First-principles data

HISS predicts that the point defect Se_{O} in β-gallium(III) oxide (4-fold Ga-coordinated O site, mean distance 2.01 Å, total magnetic moment 0 μB for q = +4 and 1 μB for q = +3, metastable configuration for q = +3) (remark: it has rearranged away from the named sites; one charge is never the lowest (negative U); an unsure charge correction; the host also self-traps holes; from an extrapolated curve; such barriers missed their lab check, and real ones can be far lower) has a Marcus capture barrier (hole capture at charge +3) of 0.04 eV.